crystal & symmetry & theory & ⟨dNN⟩ (Pd site, 8-fold coordination) [Å] \\
\hline
Co2 Cu1 Pd2 Pt1 Si6 & Pm, monoclinic & DFT (r2SCAN) & 2.597 \\